Computed values

isolated system of one neutral argon atom and one neutral gold atom, zero of energy at infinitely separated atoms, lowest electronic state obtained by scalar-relativistic PBE0 (remark: not checked against measurements) => energy relative to the separated atoms at R = 0.3 Å 8225.3 eV, energy relative to the separated atoms at R = 0.35 Å 5534.8 eV, energy relative to the separated atoms at R = 0.4 Å 3835.1 eV, energy relative to the separated atoms at R = 0.45 Å 2715.6 eV, energy relative to the separated atoms at R = 0.5 Å 1969.7 eV, energy relative to the separated atoms at R = 0.6 Å 1108.1 eV
isolated system of one neutral cadmium atom and one neutral rhenium atom, zero of energy at infinitely separated atoms, lowest electronic state obtained by scalar-relativistic CCSD(T) (remark: not checked against measurements; lacks spin-orbit coupling, which matters here) => energy relative to the separated atoms at R = 1.8 Å 11.70 eV, energy relative to the separated atoms at R = 2 Å 5.577 eV, energy relative to the separated atoms at R = 2.2 Å 2.603 eV, energy relative to the separated atoms at R = 2.6 Å 0.475 eV, energy relative to the separated atoms at R = 2.8 Å 0.148 eV
isolated system of one neutral antimony atom and one neutral rhenium atom, zero of energy at infinitely separated atoms, lowest electronic state obtained by scalar-relativistic ωB97M-V (remark: not checked against measurements) => energy relative to the separated atoms at R = 0.4 Å 8341.5 eV, energy relative to the separated atoms at R = 0.45 Å 5771.9 eV, energy relative to the separated atoms at R = 0.5 Å 4125.6 eV, energy relative to the separated atoms at R = 0.6 Å 2260.8 eV, energy relative to the separated atoms at R = 0.7 Å 1295.1 eV, energy relative to the separated atoms at R = 0.8 Å 763.6 eV
isolated system of one neutral calcium atom and one neutral nickel atom, zero of energy at infinitely separated atoms, lowest electronic state obtained by scalar-relativistic CCSD(T) (remark: not checked against measurements) => energy relative to the separated atoms at R = 1.1 Å 38.19 eV, energy relative to the separated atoms at R = 1.2 Å 22.70 eV, energy relative to the separated atoms at R = 1.3 Å 13.03 eV, energy relative to the separated atoms at R = 1.4 Å 7.155 eV, energy relative to the separated atoms at R = 1.5 Å 3.663 eV, energy relative to the separated atoms at R = 1.6 Å 1.630 eV
isolated system of one neutral iron atom and one neutral platinum atom, zero of energy at infinitely separated atoms, lowest electronic state obtained by scalar-relativistic CCSD(T) (remark: not checked against measurements; lacks spin-orbit coupling, which matters here) => energy relative to the separated atoms at R = 1 Å 146.6 eV, energy relative to the separated atoms at R = 1.1 Å 89.27 eV, energy relative to the separated atoms at R = 1.2 Å 54.77 eV, energy relative to the separated atoms at R = 1.3 Å 33.72 eV, energy relative to the separated atoms at R = 1.4 Å 20.52 eV, energy relative to the separated atoms at R = 1.5 Å 11.74 eV
isolated system of one neutral sodium atom and one neutral thallium atom, zero of energy at infinitely separated atoms, lowest electronic state obtained by scalar-relativistic r²SCAN (remark: not checked against measurements) => energy relative to the separated atoms at R = 0.6 Å 757.0 eV, energy relative to the separated atoms at R = 0.7 Å 448.9 eV, energy relative to the separated atoms at R = 0.8 Å 280.4 eV
isolated system of one neutral titanium atom and one neutral bismuth atom, zero of energy at infinitely separated atoms, lowest electronic state obtained by scalar-relativistic PBE0 (remark: not checked against measurements; lacks spin-orbit coupling, which matters here) => energy relative to the separated atoms at R = 1.8 Å 7.108 eV, energy relative to the separated atoms at R = 2 Å 1.949 eV, energy relative to the separated atoms at R = 2.2 Å -0.426 eV, energy relative to the separated atoms at R = 2.4 Å -1.407 eV
isolated system of one neutral gallium atom and one neutral zirconium atom, zero of energy at infinitely separated atoms, lowest electronic state obtained by scalar-relativistic PBE0 (remark: not checked against measurements) => energy relative to the separated atoms at R = 0.3 Å 7952.0 eV, energy relative to the separated atoms at R = 0.35 Å 5357.8 eV, energy relative to the separated atoms at R = 0.4 Å 3720.5 eV, energy relative to the separated atoms at R = 0.45 Å 2650.6 eV, energy relative to the separated atoms at R = 0.5 Å 1951.2 eV, energy relative to the separated atoms at R = 0.6 Å 1068.3 eV